Computed values

crystal  space group  functional  remark  result
orthorhombic BeZn2S3  Imm2  PBEsol  -  polycrystalline transverse sound velocity 3.365 km s⁻¹; ΘD (elastic) 431.1 K
trigonal Ac2S2Te  P-3m1  PBEsol  doubtful  conduction-band effective mass 0.56 m0
Cu8Al3  C2/m  r2SCAN  -  unit-cell edge length a 8.254 Å; unit-cell parameter b 3.560 Å; c-axis length 9.394 Å; mass density 7.335 g/cm^3; average nearest-neighbour interatomic distance 2.550 Å; conventional unit-cell parameter β 104.8 deg
tetragonal FeCoPd2As2  P-4m2  MACE-MPA-0 (machine-learned potential)  -  mean atomic volume 14.0 A^3/atom